Compound & System & Functional & Remark & QCC C_Q for In-115 [MHz] & EFG tensor asymmetry \\
\hline
a-InGaZnO4 at a low density of 5.53 g/cm³ & In atom (neighbours O at 2.09, 2.10, 2.10, 2.12 and 2.15 Å; nearest metal Zn at 3.19 Å; 2.67 Å from the defect) at interstitial H (charge +1; as a hydroxyl; nearest metals Ga at 2.5 Å, In at 2.7 Å, In at 2.7 Å, In at 2.8 Å and Zn at 3.1 Å) & HSE06 on r2SCAN geometries & such values missed their lab check, which had only other elements; a learned potential made the glass & 289 & 0.23 \\